crystal	space group	case	functional	remark	result
hydroxylated (101) face of α-cristobalite (SiO$_{2}$) bearing 4.9 Q³ silanols per nm²	-	etch step (*O)3Hf(OH) + HF(g) → (*O)3HfF + H2O(g) (HF replacing OH; Hf in place of the reacting Si atom), 1.63 nm² cell	HSE06-D3(BJ)//r²SCAN+rVV10	not checked against measurements	ΔE (separated reactants → separated products) -0.48 eV; energy of the adsorbed products relative to the separated reactants -1.17 eV; energy required to desorb the volatile reaction product 0.69 eV
Cu2O(100) with 5.6 bridging OH per nm² (a model of copper's native oxide)	-	reaction Ta(NMe2)5 → Ta(NMe2)4* + NMe2* (with further changes of bonds; Ta(NMe2)5 = pentakis(dimethylamido)tantalum), 1.43 nm² cell, gas at 10 Pa	transition-state theory on optB88-vdW//r²SCAN+rVV10	r2SCAN+rVV10 missed its lab check on sticking probabilities; the saddle may be that of another motion; with estimated vibrations	log10(k/s⁻¹) from the adsorbed state at 250 °C 5.5
gas-phase dissociative electron attachment e⁻ + (SiMe2OMe)2O → CH3OSi(CH3)OSi(CH3)2OCH3⁻ + CH3	-	parent molecule: 1,3-dimethoxytetramethyldisiloxane	r²SCAN-D4//ωB97X-D3(BJ)	not checked against measurements	E$_{th}$ (thermochemical, 0 K) 2.65 eV
three-coordinated Si defect (2 × N, 1 × O neighbors) near the interface of Si(001) with Si$_{2}$N$_{2}$O	-	3.4 Å into the amorphous Si2N2O from interface 2, total charge 0, reaction: Si-F + H2O → Si-OH + HF	r²SCAN + harmonic transition-state theory	one path at one site in one model; only H's modes are counted, with one too many at the saddle; no tunnelling; not checked against measurements	forward H/D kinetic isotope effect at 125 °C 2.4; forward H/D kinetic isotope effect at 400 °C 1.6
asymmetric Σ27 35.4° (1 $\bar{4}$ 1)/($\bar{1}$1 $\bar{4}$ 5) GB in CsCl-type RuAl with Ru on Al sites	-	lowest arrangement found, 3.53 antisite atoms per nm²	PBEsol + Landauer transport	the same calculation in r2SCAN missed its lab check on pure metals' clean boundaries; includes any change in the boundary's own structure; without spin, though a magnetic state lies lower	excess specific resistance relative to the clean boundary 0.109 fΩ m²
reaction Ir(Me-amd)* + H* → Ir* + HMe-amd* on Al/Ir-terminated IrAl(110)	-	HMe-amd: N,N'-dimethylacetamidine, Me-amd: N,N'-dimethylacetamidinate	harmonic transition-state theory on r²SCAN+rVV10//rev-vdW-DF2	the same calculation in rev-vdW-DF2 missed its lab check on barriers	log10 of the forward rate constant in site⁻¹ s⁻¹ at 200 °C and unit coverages -4.9; log10 of the forward rate constant in site⁻¹ s⁻¹ at 300 °C and unit coverages -2.2; log10 of the forward rate constant in site⁻¹ s⁻¹ at 400 °C and unit coverages -0.2; lg(k$_{rev}$/s⁻¹) at 300 °C, site-normalised, unit coverages 8.9
nickel monoaluminide (NiAl)	#221	unsupported (100) film with a thickness of 3 nm, made, 21 atomic layers, both faces Al-terminated, 300 K, current along [011]	PBEsol on rescaled r²SCAN geometries	not checked against measurements	width-normalized ballistic conductance at ΔE$_{F}$ = -0.2 eV 39.9 G₀/nm; width-normalized ballistic conductance at ΔE$_{F}$ = -0.1 eV 39.4 G₀/nm; width-normalized ballistic conductance at ΔE$_{F}$ = +0.1 eV 39.5 G₀/nm; width-normalized ballistic conductance at ΔE$_{F}$ = +0.2 eV 39.5 G₀/nm
unsupported 6-cation-layer ZrO$_{2}$ (001) slab cleaved from the antipolar Pbca phase	-	indexed on a 10.1 × 5.3 × 5.1 Å cell, with 5 H2O taken up on each face per 53 Å² cell	PBEsol on r²SCAN+rVV10 geometries	the same calculation in r2SCAN+rVV10 missed its lab check	surface energy (mean of both faces, relative to the crystal and free H2O at 0 K) -0.5 J/m²; binding energy per adsorbed H$_{2}$O relative to the pristine film (negative for favorable binding) -1.423 eV
amorphous In-Ga-Zn oxide (In:Ga:Zn = 1:2:1)	-	Ga atom (bonded to 4 O; 3.85 Å from the defect) at an O vacancy (charge 0; the missing O was bonded to 1 In, 2 Ga and 1 Zn; nearest metals Ga at 1.6 Å, In at 1.7 Å, Ga at 2.1 Å, Zn at 2.5 Å and Zn at 3.6 Å)	LAK on r²SCAN geometries	such values missed their lab check; a learned potential made the glass	⁷¹Ga quadrupole coupling constant (C_Q) -8.6 MHz
β-trisilicon tetranitride	#176	defect pair of substitutional Ge on the Si site and a N-site vacancy (Ge$_{\mathrm{Si}}$–V$_{\mathrm{N}}$), on the N site with 3 Si neighbours at a mean 1.73 Å, net spin 1 μB at charge 0 and 0 μB at charge -1, in a metastable form at charge -1	r2SCAN	such values missed their lab check	ΔE$_{rel}$ at q = 0, initial geometry q = -1 1.02 eV; Huang–Rhys factor on the q = 0 potential energy surface, starting from the q = -1 structure 26; effective phonon frequency ħΩ for charge state 0 in the 0/-1 configuration coordinate diagram 34 meV; ΔE$_{rel}$ at q = -1, initial geometry q = 0 1.06 eV; Huang–Rhys factor on the q = -1 potential energy surface, starting from the q = 0 structure 25; effective phonon frequency ħΩ for charge state -1 in the 0/-1 configuration coordinate diagram 36 meV
a-TiO$_{2}$ slab with 4.1 surface OH per nm²	-	reaction O-H* + MoO2Cl2 → O-MoO2Cl* + HCl at a full inhibitor layer of butanethiol (bound by BuSH + OH* → C4H9S* + H2O; 2.7 per nm²), less one molecule per cell,, 1.46 nm² cell	ωB97M-V//r²SCAN+rVV10	not checked against measurements; one patch of a glass that a learned potential made	apparent activation energy relative to the separated reactants -0.22 eV; activation energy from the adsorbed state 1.30 eV; shift of the transition-state energy by the inhibitor, inhibited less uninhibited surface, each at its best site 0.56 eV; reaction energy to the adsorbed products, relative to the separated reactants -0.63 eV; ΔE$_{rxn}$ (separated reactants → separated products) -0.39 eV
Ga$_{2}$O$_{3}$ in the amorphous phase	-	Ga atom (neighbours O at 1.84, 1.86, 1.93, 1.99 and 2.02 Å; nearest metal Ga at 2.80 Å; 3.08 Å from the defect) at interstitial H (charge 0; as unbonded H; nearest metals Ga at 2.4 Å, Ga at 2.7 Å, Ga at 2.8 Å, Ga at 2.9 Å and Ga at 3.0 Å)	r2SCAN	a learned potential made the glass; this method's Ga and In couplings were 30 to 70% too small in two measured radicals; the isotropic part lacks core polarization; this form is never the stable one in HSE06	isotropic average Tr(A)/3 of the ⁶⁹Ga hyperfine tensor -11.8 MHz; gallium-69 principal hyperfine value of least magnitude -11.0 MHz; intermediate-magnitude principal component of the gallium-69 hyperfine interaction -12.1 MHz; principal ⁶⁹Ga HFCC (largest in magnitude) -12.4 MHz
amorphous In-Zn mixed oxide with a molar In-to-Zn ratio of 1:2	-	In atom (bonded to 5 O; 3.33 Å from the defect) at interstitial H (charge -1; as H on metal; nearest metals Zn at 1.7 Å, Zn at 1.7 Å, Zn at 1.8 Å, Zn at 2.8 Å and In at 3.2 Å)	r2SCAN	not checked against measurements; a learned potential made the glass; it may ionize in a larger cell; usually not the lowest form at this charge; without the cell's charged background, about 0.2 eV higher per unit of positive charge; with the core hole its sign may differ	initial-state ΔBE(In 1s) vs. the In mean in the defect-free film -0.48 eV; change in the atom's initial-state In 1s binding energy on introducing the defect -0.18 eV
chlorinated ($\bar{1}$11) face of monoclinic-phase HfO$_{2}$ with 2.3 singly coordinated and 6.9 bridging Cl ligands per nm²	-	(dimethylamino)trimethylsilane adsorbed, 1.31 nm² cell, gas at 10 Pa	transition-state theory on HSE06-D3(BJ)//r²SCAN+rVV10	not checked against measurements; includes the strain of a crowded layer	log10 of the equilibrium fractional coverage by the intact molecule at 250 °C, ignoring reactions -7.9
In-Ga-Zn oxide (amorphous, 5:1:6 metal atomic ratio)	-	In atom (bonded to 6 O; 3.99 Å from the defect) at an O vacancy (charge +2; the missing O was bonded to 3 In and 1 Zn; nearest metals In at 2.4 Å, In at 2.5 Å, Zn at 2.7 Å, In at 2.9 Å and Zn at 3.1 Å)	HSE06 on r²SCAN geometries	such values missed their lab check, which had only other elements; a learned potential made the glass; the sign means little, as η is near 1	indium-115 quadrupolar coupling C_Q -168 MHz
gaseous ZnEt(OMe)⁺	-	doublet, cation of: ethyl(methoxo)zinc	ωB97X-D3(BJ)	-	E$_{ZPE}$ 2.821 eV
InGaZnO$_{4}$ in the amorphous phase	-	O atom (bonded to 2 In and 1 Ga; 2.90 Å from the defect) at an O vacancy holding one H (charge +1; as H on metal; the missing O was bonded to 1 In, 2 Ga and 1 Zn; nearest metals Ga at 1.8 Å, Zn at 2.1 Å, In at 2.3 Å, Ga at 2.3 Å and Ga at 3.4 Å)	r2SCAN	such values missed their lab check; a learned potential made the glass	¹⁷O NMR quadrupolar coupling parameter C_Q 4.58 MHz; asymmetry η$_{Q}$ of the quadrupole coupling tensor 0.86
SiH3(NMe2) adsorbed on Si(110), with one H on each top Si atom	-	coverage 0.80 per nm², intact	HSE06-D3//r²SCAN+rVV10	not checked against measurements	E$_{ads}$ (negative for stable adsorption) -0.43 eV
SiHMe3 adsorbed on bare Ru(0001)	-	coverage 0.99 per nm², intact	rev-vdW-DF2	at best metastable, as a reacted form is lower in r2SCAN+rVV10	shortest bond from adsorbate H to surface Ru 2.02 Å
GaAl7N8	Cm	interstitial Co, an ordered alloy, with the pure elements as reservoirs	r²SCAN with HSE06 band edges	a lower state may be missing; not checked against measurements	formation energy with the Fermi level at midgap 4.88 eV; equilibrium charge state for a mid-gap Fermi level 1 e
bare TiN(100) surface	-	ordered monolayer of the phosphonic acid C12H27O3P (R-PO(OH)2 → RPO3* + H2, R = dodecyl), 3.74 molecules per nm², 1 per cell	r²SCAN+rVV10 on rev-vdW-DF2 geometries	this kind of calculation missed its lab check; such changes were mostly too negative	ΔWF upon coating 0.84 eV
oxidation of the Ge–Si bond in the SiGe cluster model GeH(SiH$_{3}$)F-SiH$_{3}$ by H$_{2}$O$_{2}$ in aqueous solution	-	3 further explicit waters, etchant at 1 mol/L, multistep oxidation	ωB97M-V/SMD//B3LYP-D4	this method missed its lab check; in ωB97M-V/SMD it lies below a neighboring minimum, so is no barrier from that side	first transition-state Gibbs energy referenced to infinitely separated reactants (silicon–oxygen bond formation and 2 hydrogen transfers, 25 °C) 74.9 kJ/mol
a-Al$_{2}$O$_{3}$ slab with 7.2 surface OH per nm²	-	reaction Mo(MeCp)(CO)2(NO) → Mo(MeCp)(CO)(NO)* + CO (Mo(MeCp)(CO)2(NO) = dicarbonyl(methylcyclopentadienyl)(nitrosyl)molybdenum) at a full inhibitor layer of bis(dimethylamino)dimethylsilane (bound by SiMe2(NMe2)2 + H* → SiC4H12N* + C2H7N; 1.8 per nm²), 1.11 nm² cell, gas at 10 Pa	transition-state theory on rev-vdW-DF2//r²SCAN+rVV10	not checked against measurements; an unconfirmed saddle; one patch of a glass that a learned potential made; the slab has a lower form; with estimated vibrations	log10(k/s⁻¹) from the adsorbed state at 250 °C -9.4
SiH$_{3}$ neutral loss (Sn(SiH$_{3}$)$_{4}$⁻ → Sn(SiH$_{3}$)$_{3}$⁻, gas phase)	-	-	ωB97M-V//ωB97X-D3(BJ)	not checked against measurements	E$_{diss}$ at 0 K 0.69 eV
pair of neutral Ar and La atoms in vacuum	-	lowest electronic state found, relative to the separate atoms	scalar-relativistic r²SCAN	not checked against measurements	E$_{int}$ at R = 0.6 Å 987.3 eV; E$_{int}$ at R = 0.7 Å 596.6 eV; E$_{int}$ at R = 0.8 Å 384.9 eV; E$_{int}$ at R = 0.9 Å 259.4 eV
In-Ga-Zn oxide (amorphous, 3:1:1 metal atomic ratio)	-	In atom (bonded to 5 O; 2.63 Å from the defect) at an O vacancy (charge +2; the missing O was bonded to 2 In and 1 Zn; nearest metals In at 2.6 Å, In at 2.6 Å, Zn at 2.9 Å, Ga at 3.1 Å and In at 3.5 Å)	r2SCAN	such values missed their lab check, which had only other elements; a learned potential made the glass; includes a lasting rearrangement of the glass	indium-115 quadrupolar coupling C_Q 414 MHz; asymmetry η$_{Q}$ of the quadrupole coupling tensor 0.14
hydrolysis of the Sn–O bond in the SnO$_{2}$ cluster model Sn(OH)$_{3}$-OSn(OH)$_{3}$ by H2O in aqueous solution	-	3 further explicit waters, in pure water, hydrolysis	ωB97M-V/C-PCM//B3LYP-D4	this method missed its lab check; the change with temperature is unreliable; the metal has fewer neighbors than in many solids, so may react far more easily than its film; the metal may hold too few waters; ωB97M-V's barriers on metals are below measured ones; forms with a further bridge, which can be much lower, were left out	log10(k$_{Eyring}$/s⁻¹) per bond at 80 °C in pure water 5.1; log10(k$_{Eyring}$/s⁻¹) per bond at 160 °C in pure water 6.5
diamond-cubic germanium	#227	Os on a lattice site (Os$_{\mathrm{Ge}}$), net spin 0 μB at charge 0 and 1 μB at charge -1	r²SCAN + one-dimensional multiphonon theory with HSE06 coupling	one charge would lose its carrier to a band; depends on the cell's size; such values missed their lab check badly, and real capture can be far faster	electron-capture cross section of the 0 charge state at 300 K, direct multiphonon process 2.2e-17 cm²
H-passivated Ge(001)-(2×1)	-	neutral Ga atom on Ge's site, 1.28 nm² cell	r²SCAN+rVV10	-	bond-averaged d(Ga–host) for Ga in the surface atomic layer 2.50 Å; mean Ga–host bond length d$_{avg}$ at a site in the second atomic layer 2.45 Å; mean length of the Ga atom's bonds to the host (in the third atomic layer (between the dimer rows)) 2.46 Å; mean length of the Ga atom's bonds to the host (in the third atomic layer (under a dimer row)) 2.42 Å; mean length of the Ga atom's bonds to the host (in the fourth atomic layer (between the dimer rows)) 2.45 Å; mean length of the Ga atom's bonds to the host (in the fourth atomic layer (under a dimer row)) 2.41 Å
gaseous isopropylamine (iPrNH2)	-	C atom (bonded to 3 H and C; one of 2 alike), isolated molecule	r²SCAN on r²SCAN+rVV10 geometries	-	Bader charge on C in the ground state -0.02 e; q$_{Bader}$(C) with the core hole (hole charge included) -1.10 e
substitutional defect O_S in an unsupported 1T-SnS$_{2}$ sheet one monolayer thick	-	-	HSE06	the defect holds the carrier little better than the perfect sheet does; such values missed their lab check	(+2/0) CTL above the VBM 0.01 eV; (+2/0) CTL below the CBM 2.51 eV; ε(+2/0) vs. vacuum -7.43 eV
dissociation of [WO$_{2}$F$_{2}$(OH)(H$_{2}$O)]⁻ into [WO$_{2}$F$_{2}$(OH)$_{2}$]²⁻ and H⁺ in water	-	-	ωB97M-V/C-PCM//B3LYP-D4 with no outer waters and a literature proton hydration energy	the same calculation in ωB97M-V/SMD missed its lab check	acidity constant pK_a at 25 °C 10.7